r2SCAN+rVV10 gives cubic ZnS(110) grown on CsS(101), fit 3 a work of separation of 0.163 J/m², a shortest distance across of 3.57 Å and an interface dipole of 0.723 eV. r2SCAN+rVV10 predicts that MgO(100) grown on Ca4P2O(001) has a work of separation of 0.669 J/m², a shortest distance across of 2.44 Å and an interface dipole of -0.670 eV. r2SCAN+rVV10 gives Pbcn Mo2C(010) on P63mc AlN(10-10) (remark: this method failed a lab check: work of separation) a work of separation of 3.35 J/m². r2SCAN+rVV10 predicts that NaCl(100) grown on GaAs(110), fit 2 has a work of separation of 0.278 J/m², a shortest distance across of 2.67 Å and an interface dipole of -1.26 eV. r2SCAN+rVV10 gives AgGaS2(110) grown on InOF(100) a work of separation of 1.54 J/m², a shortest distance across of 1.94 Å and an interface dipole of -0.473 eV. r2SCAN+rVV10 predicts that MgO(100) grown on AlInP2(100) [zincblende (110)], fit 2 has a work of separation of 0.472 J/m², a shortest distance across of 1.85 Å and an interface dipole of -1.57 eV. r2SCAN+rVV10 gives bilayer GaSnTe (remark: this method failed a lab check: work of separation) a work of separation of 0.241 J/m². r2SCAN+rVV10 gives monoclinic Ga2O3(100) grown on BaSnO3(100) a work of separation of 1.99 J/m², a shortest distance across of 2.00 Å and an interface dipole of 0.611 eV. r2SCAN+rVV10 gives Cu(100) grown on orthorhombic CaSnO3(010) (remark: this method failed a lab check: work of separation) a work of separation of 1.78 J/m². r2SCAN+rVV10 predicts that CaTiO3(010) grown on CaO(100) has a work of separation of 1.02 J/m², a shortest distance across of 1.97 Å and an interface dipole of 2.30 eV. r2SCAN+rVV10 gives ZnCl2(100) grown on BaS(100) a work of separation of 0.789 J/m², a shortest distance across of 2.22 Å and an interface dipole of 1.82 eV. r2SCAN+rVV10 gives Nb3Si2(110) grown on Ca3GeO(100) (remark: this method failed a lab check: work of separation) a work of separation of 2.00 J/m². r2SCAN+rVV10 gives ZnSe(110) grown on LaRhO3(001) a work of separation of 1.59 J/m², a shortest distance across of 2.00 Å and an interface dipole of 0.405 eV. r2SCAN+rVV10 gives TiN(100) grown on ZrN(100), fit 2 a work of separation of 1.24 J/m², a shortest distance across of 2.44 Å and a contact potential of 0.723 eV. r2SCAN+rVV10 predicts that Hf(10-10) grown on PtSn(10-11), fit 3 has a work of separation of 3.97 J/m², a shortest distance across of 2.52 Å and a contact potential of -0.870 eV. r2SCAN+rVV10 gives MoSe2(0001) grown on Bi2Te3(0001) a work of separation of 0.265 J/m², a shortest distance across of 3.65 Å and an interface dipole of 0.0531 eV. r2SCAN+rVV10 predicts that Cu(100) grown on LaPb3(100) has a work of separation of 2.28 J/m², a shortest distance across of 2.81 Å and a contact potential of 1.26 eV. r2SCAN+rVV10 gives hexagonal CuAlO2(11-20) grown on AlGaN2(100) [wurtzite (11-20)] a work of separation of 2.08 J/m², a shortest distance across of 1.88 Å and an interface dipole of -0.101 eV. r2SCAN+rVV10 predicts that tetragonal MoO2(001) grown on MgO(100) (remark: this method failed a lab check: work of separation) has a work of separation of 0.869 J/m². r2SCAN+rVV10 predicts that I41/a CaWO4(101) on Pmc21 ScAlN2(010) [wurtzite (10-10)] has a work of separation of 1.40 J/m², a shortest distance across of 2.16 Å and an interface dipole of -0.856 eV. r2SCAN+rVV10 gives ZrRh3(111) grown on AlN(11-20) (remark: this method failed a lab check: work of separation) a work of separation of 2.72 J/m². r2SCAN+rVV10 predicts that Ge(111) grown on rhombohedral Al2O3(0001) has a work of separation of 0.788 J/m², a shortest distance across of 1.99 Å and an interface dipole of 1.17 eV. r2SCAN+rVV10 predicts that LiF(100) grown on SiB3(100) has a work of separation of 0.316 J/m² and a shortest distance across of 1.85 Å. r2SCAN+rVV10 gives Ti5Te4(110) grown on MoO3(100) (remark: this method failed a lab check: work of separation) a work of separation of 1.00 J/m².